DFT results

At the r²SCAN+rVV10 level, rhombohedral LiRuS6Zr2 in R-3 shows a net magnetization of 0.10 μB per atom.
At the r²SCAN+rVV10 level, CuTeCl in P4122 shows a net magnetization of 0.00 μB per atom.
According to r2SCAN, monoclinic NNaO3 in C2/c has a net magnetization of 0.00 μB per atom.
At the LAK level, orthorhombic BeLiP in Pnma shows a net magnetization of 0.00 μB per atom.